Simulation summary

PBEsol predicts that the (110) surface of MoReS2Te2 (Imm2) (15.0 Å film) has a D(E) averaged from about 0.2 eV below to about 0.2 eV above E_F of 0.339 states/eV per atom.